DFT results

formula, space group, method, remark, alloy formation enthalpy from the Fm-3m parent compounds Mg2Ge and Cd2Ge [meV atom⁻¹]
cubic ordered Mg0.5Cd1.5Ge, Pn-3m, hybrid DFT (HSE06), doubtful: it includes the strain energy of another functional's geometry, -2.157